Relaxed structures from a DFT study of interstitial H near the interface of amorphous HfO2 on monolayer WS2

They can include metastable forms and reference structures, such as a clean host or a free molecule. Learned potentials proposed many of the starting structures, and made any amorphous part.

A periodic cell (H9Hf46O96S32W16, charge -1), relaxed in HSE06+D3(BJ):
199
Lattice="12.6808 0 0 0 10.9819 0 0 0 19.6542" pbc="T T T"
S 1.223 1.339 1.532
S 4.374 1.343 1.513
S 7.561 1.337 1.487
S 10.754 1.348 1.535
S 2.798 4.08 1.538
S 5.97 4.082 1.503
S 9.166 4.078 1.511
S 12.335 4.08 1.52
S 1.232 6.833 1.515
S 4.377 6.838 1.531
S 7.562 6.834 1.501
S 10.749 6.827 1.5
S 2.813 9.586 1.519
S 5.971 9.572 1.524
S 9.157 9.592 1.53
S 12.337 9.592 1.507
W 5.973 0.425 3.048
W 7.562 3.167 3.041
W 9.15 5.921 3.044
W 10.757 8.659 3.047
W 2.804 0.428 3.082
W 9.143 0.438 3.056
W 12.327 0.421 3.084
W 1.225 3.164 3.092
W 4.396 3.169 3.069
W 10.746 3.18 3.076
W 2.809 5.914 3.077
W 5.981 5.915 3.055
W 12.33 5.917 3.062
W 1.23 8.662 3.064
W 4.393 8.664 3.076
W 7.558 8.657 3.058
S 1.216 1.33 4.638
S 4.402 1.339 4.62
S 7.546 1.335 4.587
S 10.716 1.343 4.621
S 2.823 4.086 4.633
S 5.991 4.086 4.603
S 9.141 4.099 4.597
S 12.323 4.103 4.627
S 1.23 6.833 4.621
S 4.405 6.827 4.62
S 7.568 6.83 4.601
S 10.729 6.829 4.595
S 2.808 9.572 4.626
S 5.985 9.582 4.619
S 9.157 9.564 4.576
S 12.33 9.563 4.61
H 8.385 3.258 6.787
H 9.235 10.044 6.756
H 11.333 7.477 6.965
O 2.444 2.082 7.234
O 8.226 2.425 7.244
O 12.015 2.549 7.275
O 11.773 10.794 7.337
O 12.195 7.61 7.366
O 9.136 10.744 7.403
H 6.283 5.446 7.475
Hf 10.491 1.375 7.628
O 1.586 4.804 7.627
O 6.749 6.293 7.569
O 3.609 6.663 7.696
O 5.297 3.951 7.811
O 4.29 9.844 7.854
O 1.884 9.862 7.968
O 5.153 1.113 8.264
Hf 0.957 2.903 8.302
Hf 3.566 4.758 8.334
Hf 3.068 0.592 8.353
O 11.068 5.133 8.389
Hf 12.596 9.435 8.387
O 7.557 8.994 8.521
Hf 6.559 2.601 8.575
Hf 0.159 5.92 8.633
H 9.944 2.855 8.724
Hf 3.235 8.287 8.656
Hf 5.974 10.236 8.871
O 1.304 7.617 9.123
O 7.504 0.666 9.306
O 1.06 1.21 9.333
Hf 7.229 7.081 9.258
O 10.715 8.839 9.438
O 10.467 0.681 9.515
O 7.636 4.275 9.524
O 9.115 6.473 9.491
Hf 9.111 10.063 9.458
O 2.995 3.221 9.619
O 5.308 8.107 9.585
Hf 9.73 4.461 9.687
O 0.576 4.311 9.894
O 3.709 5.558 10.222
O 3.157 0.213 10.362
O 0.408 9.82 10.353
O 6.003 2.551 10.54
O 12.278 6.607 10.543
O 11.197 3.227 10.776
O 3.093 8.335 10.784
O 5.757 10.591 10.798
O 8.466 8.55 10.905
O 6.501 6.171 11.02
Hf 10.256 7.388 10.975
Hf 1.18 0.586 11.212
O 8.585 2.645 11.177
Hf 0.897 8.093 11.201
Hf 4.652 6.995 11.293
Hf 7.118 1.072 11.438
Hf 10.329 1.586 11.36
O 10.336 5.402 11.445
O 8.888 10.925 11.376
Hf 3.039 3.966 11.5
Hf 6.918 4.131 11.536
Hf 12.28 4.718 11.707
Hf 4.038 10.197 11.884
O 1.594 5.334 12.041
O 1.849 2.313 12.155
O 11.664 8.333 12.175
O 12.075 0.789 12.259
O 4.964 4.231 12.329
O 5.25 8.604 12.509
O 2.037 10.21 12.479
Hf 8.312 9.324 12.805
O 9.325 7.42 13.036
O 1.563 7.864 13.048
O 4.522 0.617 13.116
O 6.875 2.426 13.097
O 8.227 4.693 13.064
O 3.822 6.54 13.145
O 7.121 10.862 13.186
O 9.859 1.684 13.364
O 12.376 3.602 13.451
O 9.995 9.848 13.594
O 12.249 6.166 13.684
O 2.878 4.008 13.752
Hf 1.867 6.069 14.01
Hf 11.105 7.959 14.094
Hf 11.239 0.374 14.174
Hf 1.39 2.61 14.188
O 6.09 5.979 14.222
Hf 8.588 3.023 14.294
Hf 5.067 7.745 14.349
Hf 8.118 6.297 14.426
O 7.233 8.332 14.429
Hf 1.652 9.443 14.403
Hf 5.934 0.909 14.459
Hf 4.728 4.471 14.467
O 12.307 9.59 14.593
O 1.759 0.536 14.699
O 3.61 9.106 14.855
O 4.851 2.516 15.189
Hf 11.635 4.788 15.202
O 10.064 6.189 15.171
O 12.508 1.763 15.399
O 1.021 4.577 15.37
O 1.422 7.537 15.399
O 10.241 3.29 15.49
O 7.875 4.544 15.54
O 3.531 5.864 15.486
O 7.582 1.796 15.562
O 5.761 10.321 15.701
O 10.252 0.55 15.862
O 10.016 8.714 15.922
O 2.323 2.587 16.155
O 5.296 7.821 16.385
O 12.056 6.535 16.466
O 7.909 6.956 16.515
O 5.355 4.526 16.633
Hf 7.117 8.915 16.596
Hf 1.338 0.723 16.748
O 1.708 9.674 16.671
Hf 3.95 9.517 16.864
Hf 11.281 2.097 17.071
Hf 4.294 2.458 17.137
Hf 10.249 7.119 17.149
O 11.896 4.083 17.191
O 8.139 10.519 17.206
O 3.399 0.536 17.337
Hf 1.292 3.987 17.33
Hf 0.9 7.726 17.27
Hf 7.265 5.083 17.353
Hf 10.327 10.188 17.387
O 12.131 0.138 17.467
Hf 7.806 1.56 17.524
Hf 3.873 5.998 17.464
O 3.129 7.921 17.829
O 1.709 5.926 17.883
O 5.864 1.575 17.959
O 11.698 8.46 17.968
O 0.615 2.219 18.052
O 3.32 4.008 18.074
O 9.795 1.292 18.226
O 7.874 3.444 18.164
O 5.703 9.462 18.163
O 9.234 5.661 18.257
O 9.078 8.519 18.309
O 5.729 6.107 18.547
H 5.888 10.343 18.512
H 9.601 4.865 18.646
H 5.897 6.904 19.055
H 8.986 8.403 19.255

A periodic cell (H17Hf92O192S64W32, charge +1), relaxed in HSE06+D3(BJ):
397
Lattice="12.6809 10.9819 0 -12.6808 10.9819 0 0 0 19.6542" pbc="T T T"
S 1.305 1.4 1.524
S -3.446 4.134 1.523
S -0.275 4.137 1.517
S 2.884 4.143 1.542
S -5.05 6.893 1.506
S -1.864 6.881 1.492
S 1.313 6.891 1.507
S 4.458 6.909 1.543
S 7.634 6.894 1.51
S -9.783 9.65 1.519
S -6.632 9.648 1.537
S -3.452 9.661 1.523
S -0.265 9.653 1.492
S 2.9 9.655 1.52
S 6.049 9.651 1.54
S 9.228 9.658 1.527
S -8.218 12.389 1.527
S -5.047 12.387 1.513
S -1.857 12.394 1.542
S 1.307 12.387 1.534
S 4.461 12.39 1.537
S 7.63 12.386 1.518
S 10.818 12.392 1.538
S -6.632 15.127 1.522
S -3.442 15.118 1.527
S -0.271 15.119 1.528
S 6.045 15.126 1.526
S -1.861 17.861 1.5
S 1.311 17.87 1.517
S 4.455 17.888 1.547
S -0.267 20.628 1.493
S 2.883 15.125 1.552
W -3.459 5.979 3.049
W -1.849 8.719 3.032
W -1.85 19.699 3.038
W -0.278 0.476 3.069
W -1.861 3.242 3.083
W 1.3 3.227 3.085
W -6.626 5.981 3.071
W -0.276 5.978 3.053
W 2.885 5.978 3.079
W 6.055 5.98 3.07
W -8.21 8.732 3.086
W -5.046 8.72 3.059
W 1.309 8.722 3.051
W 4.471 8.732 3.087
W 7.633 8.72 3.064
W -9.798 11.472 3.082
W -6.629 11.475 3.077
W -3.462 11.48 3.068
W -0.275 11.46 3.076
W 2.882 11.473 3.09
W 6.051 11.475 3.084
W 9.217 11.479 3.071
W -8.208 14.214 3.083
W -5.042 14.217 3.064
W -1.86 14.224 3.089
W 1.302 14.209 3.099
W 4.472 14.215 3.092
W 7.638 14.217 3.066
W -3.458 16.961 3.055
W -0.276 16.959 3.065
W 2.886 16.961 3.089
W 1.309 19.704 3.056
S 1.285 1.388 4.619
S -3.458 4.161 4.618
S -0.278 4.169 4.622
S 2.892 4.15 4.636
S -5.034 6.897 4.609
S -1.875 6.894 4.581
S 1.302 6.898 4.614
S 4.476 6.893 4.628
S 7.644 6.895 4.612
S -9.802 9.637 4.627
S -6.615 9.641 4.632
S -3.441 9.615 4.57
S -0.272 9.613 4.59
S 2.877 9.632 4.628
S 6.063 9.639 4.637
S 9.238 9.615 4.575
S -8.21 12.384 4.633
S -5.046 12.393 4.623
S -1.881 12.377 4.624
S 1.288 12.37 4.636
S 4.469 12.385 4.643
S 7.635 12.395 4.627
S 10.802 12.379 4.623
S -6.618 15.136 4.621
S -3.461 15.141 4.621
S -0.28 15.148 4.636
S 2.894 15.134 4.648
S 6.065 15.139 4.625
S -1.876 17.876 4.591
S 1.302 17.882 4.623
S 4.479 17.879 4.632
S -0.273 20.599 4.593
H -3.66 10.096 6.698
H 9.031 10.153 6.683
H -1.41 7.421 6.905
H -1.415 18.412 6.947
H -3.689 3.444 7.191
O -10.132 12.934 7.155
O 2.471 13.058 7.247
H -3.701 14.38 7.154
O -0.608 2.595 7.342
O -0.837 10.662 7.256
O 11.895 10.684 7.289
O -0.663 13.551 7.35
O -0.567 7.5 7.36
O -3.57 10.771 7.375
O 9.153 10.813 7.37
H 6.27 16.418 7.437
O -0.556 18.5 7.369
H -6.371 16.407 7.476
O -5.963 6.287 7.56
O 6.699 6.303 7.597
Hf -2.006 12.183 7.559
Hf 10.728 12.199 7.563
O 1.564 15.754 7.639
O 1.595 4.803 7.71
O 3.62 6.658 7.69
O 3.619 17.575 7.658
O -8.376 9.759 7.844
O 4.282 9.836 7.843
O -7.368 14.865 7.85
O 5.313 14.871 7.818
O -3.761 13.783 7.913
O -10.781 9.753 7.967
O 1.877 9.817 7.967
O 8.925 13.835 7.954
Hf 1.145 2.818 8.199
Hf -9.572 11.443 8.322
Hf 3.075 11.548 8.344
O -7.516 12.047 8.279
O 5.155 12.102 8.288
Hf 0.998 13.853 8.347
Hf 3.568 15.689 8.304
Hf 3.622 4.787 8.356
O -1.696 4.995 8.409
Hf -0.057 9.309 8.393
O -1.697 15.993 8.352
Hf -0.044 20.267 8.409
O -5.13 8.953 8.526
O 7.549 9.007 8.501
Hf 0.052 5.859 8.572
Hf 3.217 8.278 8.643
Hf 0.08 16.813 8.588
Hf -9.444 8.193 8.65
Hf -6.106 13.561 8.691
Hf 6.571 13.594 8.687
Hf -6.709 10.188 8.875
Hf 5.956 10.237 8.868
O 1.25 7.555 9.061
O 1.27 18.501 9.083
O 1.073 1.156 9.289
Hf -5.512 7.014 9.283
Hf 7.195 7.082 9.284
O -5.199 11.64 9.285
O 7.481 11.671 9.275
O 1.038 12.118 9.313
O -1.988 8.829 9.419
Hf -3.597 10.05 9.43
Hf 9.092 10.074 9.417
O -1.992 19.835 9.418
O -3.593 6.433 9.461
O -2.241 11.698 9.457
O 10.457 11.732 9.461
O -3.597 17.417 9.457
O 2.906 3.248 9.591
O -7.401 8.055 9.592
O 5.285 8.119 9.591
O 2.943 14.179 9.615
O -5.197 15.338 9.59
Hf -3.08 15.391 9.625
O 7.444 15.408 9.606
Hf -3.129 4.424 9.671
H -0.456 3.557 9.926
O 0.403 4.092 9.877
O 0.532 15.241 9.904
O 3.733 5.516 10.247
O 3.7 16.51 10.192
O 0.397 9.747 10.342
O -9.523 11.147 10.332
O 3.146 11.168 10.347
O 0.43 20.703 10.355
O -0.444 6.523 10.486
O -0.497 17.535 10.476
O -6.748 13.508 10.554
O 5.943 13.532 10.554
O -1.602 14.175 10.611
O -1.608 3.224 10.665
O 3.036 8.289 10.752
O -6.907 10.542 10.804
O 5.763 10.589 10.802
O 3.042 19.26 10.773
O -4.229 8.535 10.889
O 8.44 8.551 10.872
Hf -2.478 7.369 10.956
O 8.548 13.648 11.04
Hf -2.475 18.337 10.957
O -6.209 6.222 11.134
O 6.478 6.214 11.089
O -4.152 13.607 11.067
Hf 0.862 8.009 11.178
Hf -11.514 11.511 11.186
Hf 1.155 11.522 11.202
Hf 0.865 18.942 11.197
Hf 4.619 7.006 11.302
O -3.817 10.915 11.345
O 8.868 10.936 11.333
Hf -2.394 12.542 11.349
Hf 4.593 17.947 11.327
O -2.442 5.377 11.427
Hf 7.09 12.054 11.448
Hf 10.282 12.533 11.366
O -2.434 16.33 11.39
Hf 3.015 3.922 11.52
Hf -5.597 12.03 11.463
Hf 2.948 14.963 11.486
Hf -5.819 15.124 11.587
Hf 6.822 15.146 11.61
Hf -0.497 15.654 11.658
Hf -0.518 4.758 11.848
Hf -8.655 10.186 11.888
Hf 4.023 10.205 11.888
O 1.517 5.282 11.986
O 1.506 16.375 11.991
O 1.832 2.264 12.142
O -1.049 8.258 12.144
O 1.793 13.273 12.122
O -1.051 19.253 12.145
O -0.644 0.775 12.207
O -0.648 11.746 12.217
O 4.879 15.213 12.329
O -7.757 15.17 12.354
O -7.486 8.59 12.519
O 5.205 8.608 12.513
O -10.628 10.234 12.497
O 2.03 10.184 12.47
Hf -4.415 9.287 12.798
Hf 8.264 9.296 12.792
O -3.407 7.395 13.029
O 1.505 7.82 13.026
O -3.4 18.381 13.012
O 1.517 18.852 13.048
O -4.492 4.672 13.077
O 3.772 6.526 13.133
O -8.123 11.615 13.062
O 4.517 11.614 13.088
O -5.811 13.395 13.082
O 6.861 13.407 13.072
O -4.48 15.652 13.068
O -5.551 10.854 13.209
O 7.117 10.867 13.188
O 3.758 17.507 13.171
O -2.867 12.665 13.332
O 9.801 12.676 13.333
O -0.391 3.529 13.431
O -0.374 14.561 13.388
O 9.954 9.837 13.548
O -0.527 6.083 13.606
O -2.718 9.812 13.556
O 2.828 3.992 13.736
O 2.785 14.995 13.712
O -0.489 17.132 13.679
Hf 1.847 6.044 14.002
Hf 1.785 17.042 14.009
Hf -1.64 7.945 14.086
Hf -1.622 18.927 14.076
Hf 1.354 2.567 14.187
O -6.656 5.946 14.229
O 6.039 5.952 14.216
Hf -1.488 11.338 14.16
Hf 11.191 11.345 14.166
Hf 1.326 13.57 14.162
Hf -4.133 13.991 14.317
Hf 8.536 14 14.328
Hf -4.623 6.284 14.436
Hf -7.658 7.735 14.363
Hf 5.033 7.731 14.353
O -5.5 8.305 14.421
O 7.19 8.31 14.41
Hf 1.607 9.416 14.383
Hf -4.611 17.265 14.426
Hf 1.611 20.419 14.403
Hf 4.686 4.445 14.493
Hf -6.77 11.865 14.479
Hf 5.902 11.873 14.471
Hf 4.637 15.451 14.485
O -0.422 9.567 14.553
O -0.422 20.575 14.553
O -10.953 11.509 14.703
O 1.699 11.494 14.668
O 3.561 9.079 14.842
O -9.12 9.088 14.865
Hf -1.109 4.762 15.225
O -2.672 6.163 15.158
O -7.873 13.464 15.191
O 4.801 13.482 15.17
Hf -1.106 15.758 15.202
O -2.667 17.162 15.159
O 0.958 4.55 15.335
O 0.947 15.527 15.345
O -0.218 1.743 15.388
O 1.367 7.499 15.369
O -0.233 12.73 15.365
O 1.347 18.509 15.393
O -2.487 3.263 15.5
O 3.475 5.835 15.48
O -2.483 14.25 15.484
O -4.858 15.514 15.539
O 3.435 16.807 15.504
O -4.859 4.532 15.551
O -5.145 12.763 15.572
O 7.527 12.764 15.569
O -6.971 10.291 15.695
O 5.712 10.292 15.682
O -2.484 11.507 15.832
O 10.208 11.514 15.841
O -2.713 8.691 15.9
O 9.975 8.702 15.901
O 2.279 2.574 16.14
O 2.269 13.552 16.121
O -0.681 6.53 16.414
O -7.442 7.797 16.392
O 5.247 7.798 16.379
O -4.823 6.938 16.513
O 7.861 6.94 16.504
O -0.682 17.487 16.474
Hf -5.619 8.894 16.616
Hf 7.07 8.897 16.61
O 1.655 9.645 16.636
O -7.375 15.49 16.627
O 5.29 15.49 16.628
O -11.028 9.657 16.666
Hf 1.291 11.681 16.72
Hf -11.388 11.687 16.753
Hf -8.789 9.489 16.878
Hf 3.898 9.494 16.855
Hf -1.444 2.073 17.076
Hf -2.487 7.103 17.141
Hf -1.444 13.053 17.058
Hf -8.433 13.412 17.145
Hf 4.237 13.418 17.126
Hf -2.488 18.091 17.14
O -0.83 4.072 17.188
O -4.592 10.503 17.186
O 8.09 10.511 17.18
O -0.838 15.038 17.182
Hf 1.248 3.969 17.314
Hf 0.848 7.708 17.25
O -9.334 11.5 17.342
O 3.343 11.494 17.311
Hf 1.235 14.943 17.312
Hf 0.841 18.686 17.272
Hf -5.475 5.068 17.368
Hf -2.407 10.172 17.374
Hf 10.274 10.171 17.379
O -0.597 11.088 17.423
Hf -5.458 16.05 17.36
Hf 3.822 5.978 17.465
O 12.08 11.104 17.456
Hf -4.919 12.523 17.54
Hf 7.751 12.527 17.539
Hf 3.805 16.949 17.478
O 3.07 7.899 17.812
O 3.061 18.877 17.829
O 1.651 5.907 17.857
O 5.805 12.533 17.947
O 1.647 16.879 17.875
O 0.566 2.205 18.041
O -1.034 8.428 17.953
O -6.862 12.538 17.963
O 0.562 13.168 18.021
O -1.046 19.432 17.956
O 3.266 3.989 18.065
O 3.254 14.954 18.068
O -3.501 5.648 18.25
O -7.035 9.443 18.169
O 5.647 9.444 18.156
O -2.923 12.233 18.213
O 9.748 12.248 18.216
O -4.839 14.408 18.158
O 7.819 14.409 18.169
O -3.661 8.509 18.295
O 9.003 8.513 18.291
O -3.5 16.637 18.254
O 5.679 6.076 18.542
H -6.855 10.317 18.537
H 5.824 10.318 18.526
O -7.012 6.071 18.552
H -3.137 4.87 18.676
H -3.127 15.856 18.668
H -6.854 6.832 19.114
H 5.838 6.835 19.107
H -3.754 8.378 19.239
H 8.903 8.377 19.234

A periodic cell (H17Hf92O192S64W32, net moment 1 μB), relaxed in HSE06+D3(BJ):
397
Lattice="12.6809 10.9819 0 -12.6808 10.9819 0 0 0 19.6542" pbc="T T T"
S 1.334 1.393 1.54
S -3.416 4.124 1.528
S -0.242 4.127 1.533
S -5.022 6.882 1.513
S -1.833 6.869 1.502
S 1.34 6.877 1.524
S 7.658 6.883 1.515
S -9.755 9.642 1.528
S -6.606 9.638 1.544
S -3.424 9.647 1.531
S -0.237 9.638 1.501
S 2.926 9.641 1.531
S 6.075 9.638 1.547
S 9.257 9.649 1.532
S -8.193 12.38 1.542
S -5.024 12.376 1.521
S -1.832 12.381 1.544
S 1.334 12.374 1.537
S 4.488 12.378 1.542
S 7.658 12.375 1.522
S 10.85 12.381 1.547
S -6.609 15.117 1.531
S -3.417 15.106 1.528
S -0.244 15.108 1.529
S 6.072 15.116 1.529
S -1.834 17.852 1.501
S 1.34 17.86 1.521
S -0.237 20.622 1.501
S 2.91 4.132 1.559
S 4.482 6.896 1.556
S 2.911 15.114 1.556
S 4.482 17.878 1.553
W -1.822 8.707 3.042
W -1.821 19.689 3.042
W -0.248 0.467 3.084
W -1.833 3.231 3.091
W 1.329 3.216 3.105
W -6.599 5.97 3.077
W -3.431 5.968 3.056
W -0.249 5.965 3.07
W 2.913 5.968 3.097
W 6.082 5.97 3.079
W -8.182 8.721 3.094
W -5.02 8.709 3.067
W 1.336 8.711 3.065
W 4.498 8.721 3.097
W 7.662 8.709 3.069
W -0.249 11.448 3.08
W -9.771 11.461 3.097
W -6.602 11.463 3.088
W -3.436 11.469 3.073
W 2.909 11.462 3.096
W 6.078 11.464 3.09
W 9.246 11.469 3.076
W -8.182 14.205 3.098
W -5.016 14.207 3.07
W -1.833 14.212 3.089
W 1.328 14.198 3.101
W 4.499 14.204 3.096
W 7.665 14.207 3.069
W -0.249 16.947 3.067
W 2.913 16.949 3.093
W -3.431 16.95 3.056
W 1.336 19.693 3.062
S 1.315 1.377 4.644
S -3.433 4.15 4.623
S -0.254 4.154 4.64
S -5.007 6.885 4.616
S -1.851 6.882 4.593
S 1.328 6.888 4.631
S 4.506 6.884 4.642
S 7.675 6.885 4.618
S -9.775 9.622 4.636
S -6.588 9.628 4.641
S -3.415 9.605 4.578
S -0.247 9.605 4.601
S 2.905 9.624 4.638
S 6.094 9.629 4.644
S 9.268 9.604 4.58
S -8.183 12.373 4.648
S -5.018 12.383 4.63
S -1.854 12.368 4.627
S 1.313 12.36 4.64
S 4.497 12.375 4.648
S 7.663 12.384 4.631
S 10.828 12.37 4.63
S -6.587 15.126 4.631
S -3.432 15.131 4.623
S -0.254 15.137 4.636
S 6.092 15.127 4.629
S -1.849 17.864 4.592
S 1.328 17.869 4.628
S 4.506 17.866 4.638
S -0.245 20.585 4.601
S 2.921 4.14 4.655
S 2.92 15.121 4.651
H -3.653 10.118 6.695
H 9.035 10.108 6.696
H -1.435 7.438 6.969
H -1.428 18.408 6.971
H -3.695 3.414 7.156
O 2.472 13.024 7.245
O -10.157 13.087 7.245
H -3.684 14.396 7.16
O -0.817 10.664 7.273
O 11.846 10.664 7.256
O -0.641 2.574 7.396
O -0.566 7.522 7.371
O -3.557 10.795 7.368
O 9.115 10.788 7.368
O -0.643 13.561 7.352
O -0.556 18.5 7.364
H 6.276 5.437 7.46
H 6.282 16.415 7.467
O 1.565 4.768 7.644
O -5.968 6.294 7.576
O 6.713 6.296 7.566
Hf -1.979 12.186 7.567
Hf 10.689 12.189 7.563
O 1.581 15.755 7.638
O 3.611 6.609 7.671
O 3.621 17.598 7.661
O -8.383 9.794 7.825
O 4.284 9.798 7.845
O -7.371 14.873 7.828
O 5.312 14.867 7.822
O -10.786 9.749 7.903
O -3.751 13.803 7.921
O 8.921 13.802 7.917
O 1.883 9.784 7.97
Hf 3.57 4.72 8.311
Hf -9.606 11.501 8.288
Hf 3.072 11.508 8.337
O -7.518 12.083 8.264
O 5.152 12.075 8.278
Hf 3.579 15.711 8.312
Hf 1.042 2.86 8.376
O -1.713 5.019 8.351
Hf -0.053 9.295 8.412
Hf 1.023 13.849 8.353
O -1.691 16.002 8.356
Hf -0.039 20.284 8.382
O -5.142 8.991 8.505
O 7.541 8.977 8.509
Hf 0.072 5.829 8.587
Hf -9.451 8.23 8.631
Hf 3.226 8.226 8.644
Hf 0.088 16.817 8.591
Hf -6.11 13.582 8.681
Hf 6.567 13.573 8.683
Hf -6.729 10.227 8.867
Hf 5.956 10.213 8.869
O 1.264 7.53 9.073
O 1.267 18.519 9.076
O 1.133 1.022 9.175
Hf 7.184 7.042 9.278
Hf -5.506 7.065 9.278
O -5.202 11.663 9.277
O 7.478 11.655 9.276
O 1.035 12.109 9.316
O -2.002 8.847 9.421
Hf -3.603 10.065 9.425
Hf 9.084 10.051 9.421
O -1.998 19.821 9.413
O -3.606 6.439 9.457
O -2.238 11.707 9.461
O 10.438 11.71 9.458
O -3.593 17.418 9.452
O 2.912 3.219 9.631
Hf -3.1 4.427 9.622
O -7.405 8.089 9.584
O 5.277 8.081 9.587
O 2.944 14.192 9.61
O -5.207 15.373 9.587
Hf -3.081 15.396 9.624
O 7.47 15.356 9.591
O 0.507 4.275 9.907
O 0.534 15.245 9.899
O 3.716 5.524 10.203
O 3.701 16.516 10.2
O -9.522 11.161 10.307
O 3.148 11.163 10.342
O 0.404 20.721 10.333
H -0.289 2.19 10.449
O 0.416 9.723 10.363
O -0.495 6.568 10.475
O -6.746 13.527 10.546
O -0.485 17.541 10.48
O 5.941 13.517 10.551
O -1.595 14.18 10.609
O -1.619 3.218 10.656
O 3.04 8.285 10.763
O -6.917 10.572 10.8
O 5.77 10.566 10.8
O 3.037 19.28 10.756
O -4.249 8.545 10.874
O 8.438 8.539 10.876
Hf -2.48 7.364 10.955
Hf -2.474 18.337 10.954
O -6.215 6.217 11.095
O 6.476 6.217 11.105
Hf -11.548 11.547 11.14
O -4.149 13.627 11.054
O 8.549 13.608 11.061
Hf 0.866 7.973 11.192
Hf 1.156 11.514 11.207
Hf 0.855 18.976 11.184
Hf 4.604 6.98 11.309
O -3.821 10.928 11.338
O 8.874 10.917 11.339
Hf -2.394 12.555 11.348
Hf 4.595 17.971 11.305
O -2.436 5.357 11.389
Hf -5.598 12.045 11.449
Hf 7.098 12.045 11.45
Hf 10.302 12.514 11.371
O -2.431 16.332 11.389
Hf 2.971 3.981 11.505
Hf 2.961 14.959 11.489
Hf -5.834 15.138 11.584
Hf 6.839 15.136 11.587
Hf -0.488 4.714 11.687
Hf -0.49 15.659 11.655
Hf -8.684 10.206 11.865
Hf 4.026 10.196 11.882
O 1.519 5.388 11.995
O 1.513 16.355 11.996
O 1.815 2.284 12.125
O -1.057 8.274 12.148
O 1.796 13.275 12.122
O -1.058 19.26 12.148
O -0.651 11.752 12.218
O -0.656 0.704 12.267
O -7.781 15.208 12.336
O 4.894 15.206 12.326
O -7.495 8.609 12.504
O 5.202 8.597 12.511
O 2.051 10.222 12.494
O -10.667 10.251 12.464
Hf -4.42 9.301 12.787
Hf 8.261 9.29 12.79
O -3.408 7.402 13.013
O 1.512 7.867 13.045
O -3.407 18.375 13.014
O 1.521 18.855 13.029
O -4.493 4.68 13.064
O -8.153 11.615 13.066
O 4.533 11.611 13.077
O -5.824 13.407 13.07
O 6.86 13.407 13.072
O -4.491 15.659 13.068
O 3.763 17.513 13.149
O 3.763 6.53 13.154
O -5.562 10.868 13.196
O 7.124 10.866 13.195
O -2.876 12.679 13.327
O 9.804 12.665 13.338
O -0.371 3.573 13.386
O -0.378 14.562 13.387
O -0.499 6.138 13.649
O -2.729 9.831 13.552
O 9.943 9.82 13.568
O 2.795 4.013 13.72
O 2.798 14.994 13.714
O -0.492 17.133 13.663
Hf 1.8 6.065 14.007
Hf 1.794 17.049 13.996
Hf -1.628 7.949 14.076
Hf -1.628 18.922 14.081
Hf 1.329 2.583 14.159
O -6.654 5.963 14.219
O 6.028 5.958 14.226
Hf -1.497 11.347 14.158
Hf 11.18 11.327 14.182
Hf 1.327 13.579 14.161
Hf -7.663 7.747 14.343
Hf -4.143 14.001 14.313
Hf 8.541 14.003 14.311
Hf -4.622 6.293 14.423
Hf 5.023 7.74 14.354
O -5.501 8.319 14.408
O 7.183 8.314 14.414
Hf 1.608 9.441 14.397
Hf -4.621 17.27 14.427
Hf 1.604 20.432 14.378
Hf 4.652 4.47 14.478
Hf -6.787 11.88 14.459
Hf 5.905 11.88 14.466
Hf 4.65 15.454 14.472
O -0.425 9.589 14.555
O -0.428 20.556 14.579
O -10.97 11.515 14.689
O 1.705 11.516 14.684
O -9.126 9.102 14.845
O 3.562 9.096 14.857
Hf -1.108 4.782 15.193
O -2.674 6.184 15.154
O -7.884 13.487 15.171
O 4.802 13.488 15.169
Hf -1.108 15.765 15.186
O -2.677 17.163 15.159
O 0.947 4.558 15.339
O 0.948 15.539 15.335
O -0.235 1.752 15.374
O 1.358 7.53 15.386
O -0.234 12.743 15.368
O 1.365 18.517 15.376
O -2.487 3.279 15.477
O -4.859 4.542 15.539
O 3.449 5.839 15.493
O -2.489 14.261 15.478
O -4.862 15.52 15.543
O 3.445 16.817 15.488
O -5.157 12.773 15.562
O 7.531 12.775 15.565
O -6.975 10.307 15.684
O 5.717 10.306 15.69
O -2.488 11.523 15.833
O -2.715 8.71 15.902
O 9.951 8.71 15.916
O 10.182 11.524 15.857
O 2.266 2.585 16.128
O 2.269 13.568 16.127
O -0.684 6.529 16.441
O -7.446 7.812 16.374
O 5.245 7.811 16.383
O -0.685 17.52 16.432
O 7.853 6.946 16.509
O -4.828 6.953 16.504
Hf -5.624 8.909 16.599
Hf 7.068 8.906 16.607
O -7.389 15.497 16.627
O 5.293 15.5 16.622
O -11.028 9.667 16.654
O 1.654 9.667 16.657
Hf -11.395 11.698 16.735
Hf 1.289 11.701 16.731
Hf -8.794 9.504 16.858
Hf 3.896 9.504 16.866
Hf -1.452 2.084 17.064
Hf -2.489 7.117 17.135
Hf -1.451 13.071 17.055
Hf -8.444 13.43 17.127
Hf 4.24 13.434 17.124
Hf -2.49 18.096 17.14
O -0.843 4.076 17.176
O -4.599 10.514 17.189
O 8.081 10.517 17.212
O -0.842 15.063 17.172
Hf 1.232 3.977 17.308
Hf 0.842 7.719 17.261
O -9.34 11.511 17.325
O 3.345 11.512 17.321
Hf 1.233 14.962 17.305
Hf 0.841 18.704 17.25
Hf -5.473 5.08 17.354
Hf -2.41 10.184 17.372
Hf 10.267 10.18 17.389
O -0.604 11.111 17.432
O 12.075 11.108 17.443
Hf -5.472 16.058 17.358
Hf 3.808 5.98 17.469
Hf -4.931 12.535 17.528
Hf 7.755 12.54 17.533
Hf 3.807 16.966 17.461
O 3.066 7.907 17.822
O 3.064 18.891 17.818
O 1.643 5.913 17.868
O 5.809 12.556 17.948
O 1.642 16.899 17.86
O 0.557 2.21 18.032
O -1.039 8.452 17.953
O -6.874 12.55 17.95
O 0.556 13.194 18.026
O -1.044 19.431 17.958
O 3.253 3.991 18.067
O 3.255 14.977 18.063
O -3.505 5.664 18.248
O 5.647 9.449 18.164
O -7.04 9.451 18.157
O -2.933 12.258 18.209
O 9.748 12.266 18.226
O -4.856 14.418 18.162
O 7.824 14.425 18.162
O -3.661 8.52 18.297
O 9.01 8.511 18.305
O -3.505 16.641 18.253
O -7.011 6.093 18.54
O 5.669 6.087 18.546
H -6.858 10.326 18.522
H 5.833 10.322 18.53
H -3.136 4.875 18.65
H -3.135 15.852 18.655
H -6.854 6.875 19.073
H 5.828 6.869 19.078
H -3.751 8.384 19.241
H 8.908 8.365 19.246
